Simulation summary

[ωB97M-V//PBE0-D3(BJ)] the gas-phase reaction Y(NMe2)3 + H2O → Y(NMe2)2(OH) + HNMe2 (remark: not checked against measurements): ΔH_298K for the reaction = -80.1 kJ/mol, Gibbs free energy of reaction at 298 K and 1 bar = -88 kJ/mol, Gibbs free energy of reaction at 500 K and 1 bar = -95 kJ/mol, Gibbs free energy of reaction at 700 K and 1 bar = -101 kJ/mol
[r2SCAN-D4//PBE0-D3(BJ)] gas-phase reaction CoCl2(tmeda) + H2O → CoCl(OH)(tmeda) + HCl, tmeda: tetramethylethylenediamine (remark: not checked against measurements): ΔH_298K for the reaction = 96.6 kJ/mol
[ωB97M(2)//PBE0-D3(BJ)] the gas-phase reaction AlH3 + H2O → AlH2(OH) + H2 (remark: not checked against measurements): ΔH_298K for the reaction = -127.7 kJ/mol
[PBE0-D3(BJ)] the gas-phase reaction Si(CH3)3(N(C(CH3)(NCH3))(CH3)) → Si(CH3)3(N(C(CH3)(N))(CH3)) + CH3: ΔH_298K of reaction = 315.4 kJ/mol, entropy change of the reaction at 298 K and 1 bar = 163 J/(mol K)